Crystal  System  Theory  Remark  C_Q (e²qQ/h) of ⁶⁷Zn [MHz]
InGaZnO4 (amorphous, quench rate = 3 K/ps)  Zn atom (bonded to 4 O and 1 H; to 4 O without the defect; 2.18 Å from the defect) at an O vacancy holding one H (charge -1; as H on metal; the missing O was bonded to 1 In, 1 Ga and 2 Zn; nearest metals Ga at 1.2 Å, Ga at 1.7 Å, Ga at 2.8 Å, Zn at 3.0 Å and In at 3.3 Å)  HSE06 on r²SCAN geometries  such values missed their lab check; a learned potential made the glass; it may ionize in a larger cell; metals trap two of the electrons, and in HSE06 such forms are almost never as stable as charge +1  -37.7